First-principles data

| crystal | symmetry | system | theory | remark | A_iso(⁴³Ca) [MHz] | anisotropic ⁴³Ca hyperfine constant b (A∥ = a + 2b) [MHz] |
|---|---|---|---|---|---|---|
| β-gallium(III) oxide | C2/m, #12 | lithium interstitial complexed with a calcium-for-gallium substitution, charge +1, spin 1/2, on the Ga site with 6 O at a mean 2.00 Å, about C1 symmetry, nucleus: Ca with 6 O at 2.14 to 2.31 Å, part of the defect, 2.31 Å from the atom with the most spin | DD-PBE0 on HSE06 geometries | the isotropic part lacks core polarization | 2.04 | -0.52 |
| monoclinic HfO2 | P21/c | Ca on Hf's site next to a vacancy of O, charge +1, spin 1/2, on the O site with 3 Hf at a mean 2.08 Å, about C1 symmetry, nucleus: Ca with 6 O at 2.20 to 2.32 Å, part of the defect, 2.26 Å from the atom with the most spin | DD-PBE0 on HSE06 geometries | this charge is never the stable one; the isotropic part lacks core polarization | 2.27 | -0.65 |
| aluminum nitride (AlN) | - | calcium-for-aluminum substitution complexed with a carbon-for-nitrogen substitution, charge +1, spin 1/2, about Cs symmetry, nucleus: Ca with 3 N at 2.17 to 2.23 Å and 1 C at 2.31 Å, part of the defect, 2.23 Å from the atom with the most spin | PBEsol on HSE06 geometries | this charge is never the stable one; rough, as it's sensitive to the k-mesh; the isotropic part lacks core polarization | 10.4 | -7.54 |
| cubic Y2O3 | Ia-3 | Ca on Y's site next to Zr on Y's site, charge -1, spin 1/2, on the Y site with 6 O at a mean 2.28 Å and the Y site with 6 O at a mean 2.28 Å, about C1 symmetry, nucleus: Ca with 6 O at 2.35 to 2.44 Å, part of the defect, 3.57 Å from the atom with the most spin | PBEsol on HSE06 geometries | the isotropic part lacks core polarization | -1.20 | -0.04 |